Simulation summary

Within DFT-HSE06, oxygen-site bromine (Br_O) in ZnInGaO4 (#160) (ordered model, O site coordinated by 1 Ga and 3 Zn, charge state +1) (remark: its small supercell probably lowers the symmetry) is found to have an on-site force constant of Br (softest direction) of 8.4 eV/Å², an on-site force constant of Br (intermediate direction) of 10.0 eV/Å² and an on-site force constant of Br (stiffest direction) of 10.1 eV/Å².